Calculated properties

Within r2SCAN meta-GGA, monoclinic NaGdMnTiO6 (space group No. 7) is found to have an E_form of -2.9 eV per atom.